r2SCAN+D3(BJ) gives monoclinic MoCs2O2S2 (C2/c, No. 15) ((001) biaxial strain, ε = -2.4%) a computed E_gap of 2.4 eV.